We ran DFT-r2SCAN on SrRu2B2(001) (space group I4/mmm) and found that its adsorption energy of H2O calculated with the r²SCAN functional is -1.02 eV, its adsorption energy of NH3 calculated with the r²SCAN functional is -0.77 eV and its r2SCAN adsorption energy difference (H2O minus NH3) is -0.25 eV.
When W2Al (space group P-3m1) (slab: large) is calculated with DFT-r2SCAN, the adsorption energy of H2O calculated with the r²SCAN functional is -0.67 eV, the adsorption energy of NH3 calculated with the r²SCAN functional is -1.14 eV and the r2SCAN adsorption energy difference (H2O minus NH3) is 0.47 eV.